## Ti8O9 (space group C2/m), (11-1) surface
DFT (r2SCAN) results
remark: perhaps lowered by a distortion
surface energy γ: 1.30 J/m²